Formula; Space group; Case; Method; Remark; Result
La₇Zr; Fm-3m, no. 225; substitutional Lu impurity at the La site (next to 12 La), site fraction 1/28; r2SCAN+SOC; doubtful; substitution energy 0.11 eV
rorisite (CaFCl); P4/nmm, no. 129; substitutional O impurity at the Cl site, biaxial ε∥ = +1.2% on (001), doping level 1/8; LDA; -; "net spin moment of the cell 1 μB; largest spin moment on one atom 0.934 μB"
SrY₂F₈(001) slab; C2, no. 5; slab thickness = 5.1 Å; SevenNet-0 (machine-learned potential); -; surface energy 0.39 J/m²
HfFePd6; P4/mmm; neutral Pd-on-Hf antisite, 32-atom cell, from the pure elements; MACE-MPA-0 (machine-learned potential); -; formation energy 3.36 eV
Ir₁₃AuRh₂; Cm, no. 8; short dopant–dopant distance; GGA-PBEsol; doubtful; interaction energy of the pair (negative for attraction) -0.149 eV
B₄PAs₂Sb; Cm, no. 8; substitutional S impurity at the As site (site 1 of 2), site fraction 1/12; PET-OMAD-S (machine-learned potential); -; substitution energy 0.50 eV
LaRuAsO; P4/nmm, no. 129; -; PBEsol+DMFT; -; "largest lasting moment of a d shell in the paramagnet 0.091 μB; largest instantaneous moment of a d shell 1.478 μB"
GeF2; P212121; Bi substituting for Ge, 1 in 8; LDA; -; "net spin moment of the cell 1 μB; largest spin moment on one atom 0.330 μB"
HfZr4Ti2N7; R3m; -; SevenNet-l3i5 (machine-learned potential); -; "shear modulus (Hill average) 124.6 GPa; Young's modulus (Hill average) 320.8 GPa; elastic constant C11 408.1 GPa; elastic constant C12 169.8 GPa; elastic constant C13 182.2 GPa; elastic constant C33 378.2 GPa"
L12 VCo₃; -; substitutional As impurity at the vanadium site, site fraction 1/8; HSE; -; substitution energy 0.26 eV
Cd₅S₂Se₂Te(010) slab; Cm, no. 8; slab thickness = 4.3 Å; HSE; -; ionization potential 6.31 eV
VCr₃; Cmcm, no. 63; neutral vacancy on the Cr sublattice (next to 4 Cr and 4 V), 32-atom host supercell, V-rich regime; r²SCAN; -; formation energy 3.21 eV